Computed values

ScPt2Si (space group Cmcm), (130) surface by r2SCAN meta-GGA -> work function 4.4 eV
FeCo6(001) slab (space group I4/mmm, #139) by r2SCAN meta-GGA -> work function 4.0 eV